First-principles data

Q: What does ωB97M-V//ωB97X-D3(BJ) give for the dissociation of SF⁺ into S and F⁺ in the gas phase (remark: not checked against measurements)?
A: The ΔE_diss(0 K) is 11.03 eV.

Q: What does HSE give for tetragonal HfO2 (P42/nmc) whose cation sites are 3.12% Al and 3.12% Gd and whose O sites are 1.56% vacant for charge compensation (relaxed lattice parameters and positions (zero stress), one Hf30AlGdO63 SQS, no configurational averaging) (remark: not checked against measurements; the tetragonal cell is distorted, and is tetragonal only on average; 4f levels left out)?
A: The calculated electronic band gap (counting any defect levels) is 6.12 eV.

Q: What does rev-vdW-DF2 give for 2% biaxially compressed free-standing ML 2H-WS2 containing one W_S defect (remark: the same atoms are lower as another defect; not checked against measurements)?
A: The formation energy in the neutral charge state (chemical potentials from bcc W and α-S) is 6.60 eV, the zero-charge formation energy in W-rich growth conditions is 5.38 eV and the zero-charge formation energy in S-rich growth conditions is 9.05 eV.

Q: What does r2SCAN+rVV10//rev-vdW-DF2 give for the reaction CH3CHCH* → CH3CCH* + H* on Si-terminated NiSi2(111) (remark: not checked against measurements)?
A: The reaction energy E_rxn, non-interacting separate adsorbates is 0.33 eV.

Task: estimate the ωB97M(2)//PBE0-D3(BJ) result for the gas-phase reaction Ni(dmamp)2 + NH3 → Ni(NH2)(dmamp) + Hdmamp (dmamp: 1-dimethylamino-2-methyl-2-propoxo) (remark: not checked against measurements; far from the other functionals; a ground state's spin is unsure).
Answer: enthalpy of reaction at 298 K 170.1 kJ/mol

Q: What does ωB97X-D3(BJ) give for gaseous SiMe3(StBu) (name: (tert-butanethiolato)trimethylsilane)?
A: The zero-point vibrational energy is 6.453 eV.

Task: estimate the r²SCAN result for strontium-doped HfO2 in the polar Pca2_1 phase, Sr on 3.12% of cation sites with compensating V_O on 1.56% of O sites ((111) film, +1% biaxial strain, Hf31SrO63 SQS cell, homogeneous polarization switching via Pbcm with O crossing the cation planes) (remark: the same calculation in r2SCAN+rVV10 missed its lab check; real films switch at far lower fields).
Answer: intrinsic coercive field for forward switching, from the steepest slope of the energy path 20.2 MV/cm and intrinsic coercive field from the maximum slope of the switching path, backward 18.8 MV/cm

Task: estimate the r²SCAN result for Ti-doped monoclinic HfO2 (P21/c) with 6.25% of cation sites substituted (εxx = εyy = +1% referred to the polar phase's (001) plane, this phase's own lowest-energy orientation, one SQS realization, Hf30Ti2O64) (remark: not checked against measurements).
Answer: short lattice constant of the pseudocubic cell 5.061 Å, length of the middle pseudocubic axis 5.223 Å and longest pseudocubic axis 5.295 Å